Computed values

In2MoO4(TeO3)2 (P21/c) by DFT (r2SCAN) => density 5.92 g/cm³, energy above competing phases 6 meV/atom, cohesive energy 4.52 eV/atom
ZnMg2SeS2 (Cmc21, #36), (100) face by DFT (r2SCAN) => surface energy 0.49 J/m2
L12 Rh3Ta (Pm-3m, #221) by DFT (r2SCAN) => shear modulus 165 GPa, Young's modulus 416 GPa
VInO2 (C2/m, #12) by r2SCAN+U => volume 13.0 Å³/atom